According to r2SCAN+rVV10, the (001) monoclinic Bi2Cl3O3Y surface in P21/m, no. 11 has an E_vac − E_VBM of 7.56 eV.
According to r²SCAN, the (100) orthorhombic AsCuNa2 surface in Cmcm, no. 63 has an E_vac − E_VBM of 2.41 eV.
According to r2SCAN+rVV10, the (001) monoclinic CdCl2O2Pb2 surface in C2/m, no. 12 has an E_vac − E_VBM of 6.05 eV.
Experimentally, CaF2 (Fm-3m) has an ionisation energy of 11.96 eV (printed as work function, counted from valence band top). At the r²SCAN level, the (111) fluorite CaF2 surface shows an E_vac − E_VBM of 8.50 eV.
At the r2SCAN+D4 level, the (001) tetragonal ClNTh surface in P4/nmm, no. 129 shows an E_vac − E_VBM of 6.03 eV.
According to r2SCAN+D4, the (010) surface of SiNF in Pca21 has an E_vac − E_VBM of 8.73 eV.
According to r²SCAN, the (21-31) rhombohedral Be2O4Ti surface in R-3, no. 148 has an E_vac − E_VBM of 7.76 eV.
Experimentally, HgS (phase not stated) has an ionisation energy of 5.9 eV (photoelectric threshold). At the PBE level, the (100) beta-HgS surface shows an E_vac − E_VBM of 5.58 eV.